Simulation summary

## SbNbC<sub>2</sub>, isolated sheet, +2.4% in-plane uniaxial strain perpendicular to the shortest lattice vector, other dimensions fixed
PBEsol results
m<sub>h</sub>* (harmonic average over directions): 0.692 m0
E<sub>strained</sub> − E<sub>unstrained</sub>: 6.579 meV atom⁻¹
uniaxial membrane stress (negative in compression): 3.586 N/m

## Ge2Si3 (space group Imm2)
PBEsol results
remark: doubtful: the gap is so narrow that the bands may be inverted
m<sub>h</sub>* (harmonic average over directions): 0.172 m0

## PbCdBr<sub>4</sub>, isolated sheet, strained -0.5% along both in-plane axes
GLLB-SC results
m<sub>h</sub>* (harmonic average over directions): 1.193 m0

## ordered Ti<sub>0.75</sub>Zr<sub>0.25</sub>O<sub>2</sub> (space group P-4m2, #115), same cell size and shape as Hf<sub>3</sub>ZrO<sub>8</sub>
PBEsol results
m<sub>h</sub>* (harmonic average over directions): 1.484 m0

## LuAlTa<sub>2</sub>O<sub>8</sub> (space group P2, #3)
mBJ results
m<sub>h</sub>* (harmonic average over directions): 2.342 m0

## LiRuN (space group P6<sub>3</sub>mc, #186)
TPSS results
remark: doubtful: the gap is so narrow that the bands may be inverted
m<sub>h</sub>* (harmonic average over directions): 0.628 m0

## LuNbO4 (space group P21)
PBEsol results
remark: doubtful
m<sub>h</sub>* (harmonic average over directions): 2.666 m0

## akimotoite (MgSiO<sub>3</sub>) (space group R-3, #148)
PBEsol results
remark: doubtful
m<sub>h</sub>* (harmonic average over directions): 2.267 m0

## B3 AlP, [110] axis strained uniaxially by +1.2%
LDA results
m<sub>h</sub>* (harmonic average over directions): 0.345 m0
E<sub>strained</sub> − E<sub>unstrained</sub>: 1.091 meV atom⁻¹
longitudinal stress in uniaxial tension (+) or compression (−): 1.484 GPa

## Na<sub>6</sub>S<sub>5</sub>O (space group P31m, #157), ε<sub>biax</sub> = +2.4% in the (0001) plane
PBEsol results
remark: doubtful
m<sub>h</sub>* (harmonic average over directions): 3.386 m0

## ordered Mg<sub>0.5</sub>Zn<sub>0.5</sub>Se (space group Cm, #8)
PBE+D3 results
m<sub>h</sub>* (harmonic average over directions): 0.356 m0

## Li2SrSiO4 (space group P3121), +2.25% shear strain between [11-20] and [1-100]
PBEsol results
remark: doubtful
m<sub>h</sub>* (harmonic average over directions): 3.195 m0

## ordered Hf<sub>0.75</sub>Zr<sub>0.25</sub>S<sub>2</sub> (space group Pmm2, #25)
PBEsol results
m<sub>h</sub>* (harmonic average over directions): 0.348 m0

## ordered GeS<sub>0.5</sub>Se<sub>0.5</sub> (space group Pmn2<sub>1</sub>, #31)
rev-vdW-DF2 results
m<sub>h</sub>* (harmonic average over directions): 0.317 m0

## InGa2AlO6 (space group Cm)
PBE results
m<sub>h</sub>* (harmonic average over directions): 3.008 m0

## Be<sub>2</sub>YN<sub>2</sub>Cl (space group P-6m2, #187)
GLLB-SC results
remark: doubtful
m<sub>h</sub>* (harmonic average over directions): 1.266 m0

## YInGa<sub>2</sub>O<sub>6</sub> (space group P-3m1, #164)
LAK results
m<sub>h</sub>* (harmonic average over directions): 2.071 m0

## CuScBr<sub>4</sub> (space group C2/m, #12)
LDA results
m<sub>h</sub>* (harmonic average over directions): 1.105 m0

## YScN<sub>2</sub> (space group P4/mmm, #123)
r2SCAN results
m<sub>h</sub>* (harmonic average over directions): 0.359 m0

## ordered GaP<sub>0.4</sub>As<sub>0.6</sub> (space group Cm, #8), [100] axis strained uniaxially by +4.5%
PBEsol results
m<sub>h</sub>* (harmonic average over directions): 0.105 m0
E<sub>strained</sub> − E<sub>unstrained</sub>: 17.38 meV atom⁻¹
longitudinal stress in uniaxial tension (+) or compression (−): 5.756 GPa

## LiZnPO4 (space group I-4), +2% uniaxial strain along [001]
GLLB-SC results
m<sub>h</sub>* (harmonic average over directions): 2.469 m0

## ordered Sc<sub>0.6</sub>Al<sub>0.4</sub>N (space group R-3m, #166)
SCAN results
m<sub>h</sub>* (harmonic average over directions): 0.456 m0

## ordered PbZr<sub>0.5</sub>Ti<sub>0.5</sub>O<sub>3</sub> (space group Pmm2, #25)
PW91 results
remark: doubtful
m<sub>h</sub>* (harmonic average over directions): 0.567 m0

## ordered In<sub>0.5</sub>Ga<sub>0.5</sub>Se, isolated sheet, strained +1.5% along both in-plane axes
rev-vdW-DF2 results
m<sub>h</sub>* (harmonic average over directions): 2.653 m0